Computed values

Within HSE06 (relaxed in HSE06), N_O in a-InGaZnO4 (EF at CBM, vs. ½N2 and ½O2, original O-site coordination: 1 Zn (1.97 Å) + 3 In (2.06, 2.20, 2.21 Å)) (remark: a learned potential made the glass; not checked against measurements, and a related check on crystals missed; one site in one model) is found to have a defect formation energy, q = +1 of 6.64 eV, a defect formation energy, q = 0 of 4.92 eV and a defect formation energy, q = -1 of 3.75 eV.
A silicon interstitial defect in hexagonal La2O3 was studied in HSE06 hybrid DFT (remark: r2SCAN misplaces the host's 4f levels; a lower state may be missing; the host's gap may be too narrow; this method missed its lab check), where its (+2/+4) transition level above the valence band equals 3.48 eV, its (+2/+4) transition level below the conduction band equals 1.80 eV, its (0/+2) transition level above the valence band equals 4.17 eV and its (0/+2) transition level below the conduction band equals 1.10 eV.